First-principles data

| formula | system | functional | remark | result |
|---|---|---|---|---|
| bare MgO(100) | surface Mg atom (bonded to 5 O, and to F of the adsorbate; 0.1 Å above the adsorbate-free surface's top heavy atom) beside reacted NF3 (split into FN (on Mg and O) and 2 × F (on Mg)), coverage 0.71 per nm² | r2SCAN on r2SCAN+rVV10 geometries | other products may be lower | Bader charge of Mg (ground state) 1.68 e; Bader charge of Mg (with the core hole, counting its charge) 2.28 e |
| am-Al2O3 with a surface F concentration of 7.2 at./nm² | Mg atom (bonded to 6 C, and to 2 F of the surface) of intact adsorbed MgCp2, coverage 0.90 × 10¹⁴ cm⁻² | r2SCAN on r2SCAN+rVV10 geometries | one small patch, and a learned potential made the glass; the surface is metastable, as it has a lower form; partly dissociated, with a bond stretched by over 18%; a bond of the surface opens | Bader charge of Mg (ground state) 1.68 e; Bader charge of Mg (with the core hole, counting its charge) 2.19 e; adsorbate's gain of Bader electrons with the core hole (which overstates the charge transfer) 0.10 |